Computed values

DFT (PBEsol) predicts that Au1 K1 Te2 (P4/mbm) has a B0 of 20 GPa. DFT (PBEsol) predicts that Hf2Zr2GaSi (C2) has a B0 of 130 GPa. PET-OMAD-S (machine-learned potential) gives InAl4As3Sb2 (Imm2) a B0 of 56 GPa. MACE-MPA-0 (machine-learned potential) predicts that In4HfSn2O12 (P1) has a B0 of 168 GPa. PET-OMat-S (machine-learned potential) predicts that Al2 Co5 Cu3 (Pm) has a B0 of 151 GPa. PET-OMat-S (machine-learned potential) gives V5MnRu6 (Cmmm) (remark: not the ground state) a B0 of 230 GPa. SevenNet-0 (machine-learned potential) gives La1 Lu5 Nb2 O14 (C2/m) a B0 of 140 GPa. MEAM (force field) gives Fe8 Mn1 (I4/mmm) a B0 of 168 GPa. SevenNet-l3i5 (machine-learned potential) predicts that Rb2TeO2F4 (C2/m) has a B0 of 16 GPa. hybrid DFT (HSE06) gives S1 Se1 Y1 (P1) a B0 of 68 GPa. DFT (PBEsol) predicts that ZnSiAsP (I212121) has a B0 of 83 GPa. AM05 gives Ba1 Br1 I1 (P6̄2m) a B0 of 28 GPa.